reaction Ru(C2H5)Cp(CO)2* → Ru(cyclo[CCHCHCHCH])(C2H5)(CO)2* + H* on Ru(0001) precovered with 7.5 H per nm², slab cell with a surface area of 1.59 nm² by harmonic transition-state theory on optB88-vdW//rev-vdW-DF2 (remark: the same calculation in rev-vdW-DF2 missed its lab check on clean surfaces' barriers; may be too fast, as any rise to the separated fragments isn't counted) → log10 of the rate constant of the forward reaction in s⁻¹ at 200 °C 11.1, log10 of the rate constant of the forward reaction in s⁻¹ at 300 °C 11.5, log10 of the rate constant of the forward reaction in s⁻¹ at 400 °C 11.7, common logarithm of the reaction probability per surface collision from the gas phase at 300 °C, layer blocking not included 0.0